[ωB97M-V//r2SCAN+rVV10] bare β-Si3N4(0001), reaction Hf(NMe2)4 → Hf(NMe2)3* + NMe2* (dissociative adsorption), surface supercell of 1.50 nm² (remark: not checked against measurements): E_ads of the unreacted molecule (negative = bound) = -6.48 eV
[DFT-r2SCAN] wurtzite GaN (P63mc), interstitial W, in its lowest form at each charge (remark: not checked against measurements): lowest principal value of the elastic dipole tensor for q = +2, E_F = E_VBM (positive = expansive) = 22.0 eV, elastic dipole tensor, middle principal component, q = +2, E_F at VBM, positive if the defect expands the lattice = 26.8 eV, largest eigenvalue of the defect force-dipole tensor at charge +2, with the Fermi level at the valence band edge (positive when the defect expands the lattice) = 38.0 eV
[LAK ΔSCF on r2SCAN geometries] amorphous InGaZnO4 (cooled at 270 K/ps), Ga atom (neighbours O at 1.81, 1.87 and 1.92 Å; H at 1.62 Å; nearest metal Zn at 2.68 Å; 1.62 Å from the defect) at an O vacancy holding one H (charge -1; as H on metal; the missing O was bonded to 1 In, 1 Ga and 2 Zn; nearest metals Zn at 1.7 Å, Zn at 1.8 Å, Ga at 1.8 Å, In at 2.6 Å and Zn at 3.3 Å) (remark: not checked against measurements; a learned potential made the glass; it may ionize in a larger cell; metals trap two of the electrons, and in HSE06 such forms are almost never as stable as charge +1; without the cell's charged background, about 0.2 eV higher per unit of positive charge): Ga 2p BE shift vs. mean Ga BE of the defect-free film = -0.24 eV
[transition-state theory on RPBE with r2SCAN+rVV10's prefactor] Ru monomer on a pseudomorphic Mo monolayer supported on Ru(0001) (remark: not checked against measurements; the added element's arrangement is assumed): k_hop per path along the easiest direction (T = 25 °C) = 180000 s⁻¹, k_hop per path along the easiest direction (T = 100 °C) = 5.1e+06 s⁻¹, k_hop per path along the easiest direction (T = 250 °C) = 2.3e+08 s⁻¹, k_hop per path along the easiest direction (T = 400 °C) = 1.8e+09 s⁻¹
[DFT-r2SCAN] V_O in a-In-Ga-O (In:Ga = 1:5), 180-atom model no. 2 (remark: a learned potential made the glass; not checked against measurements): long-range diffusion barrier relative to the most stable site, q = +2 = 1.59 eV
[r2SCAN+rVV10] clean c-TaN(100) with a distorted structure, N atom (bonded to 2 C and Hf, and to Ta of the surface; one of 3 alike) of intact adsorbed HfCp(NMe2)3, adsorbed at an areal density of 0.65/nm² (remark: the thin slab distorts; the surface is metastable, as it has a lower form; a bond of the surface opens): bonded N–C distance = 1.47 Å, bonded N–Hf distance = 2.40 Å, r(N_ads–Ta_surf) = 2.21 Å, height h above the top non-H atom of the adsorbate-free slab = 1.8 Å
[PBE0-D3(BJ)//ωB97X-D3(BJ)] gas-phase negative ion formation via e⁻ + InF2Br → InF2⁻ + Br (remark: not checked against measurements): thermochemical threshold at 0 K = 0.02 eV
[CCSD(T)//ωB97X-D3(BJ)] insertion reaction HfCl4 + SiH2 → Hf(SiH2Cl)Cl3 in the gas phase (remark: the same calculation in ωB97M-V missed its lab check on transition metals' reaction enthalpies; the bond is only partly broken in the product): reaction enthalpy ΔH_r (298 K) = -119.1 kJ mol⁻¹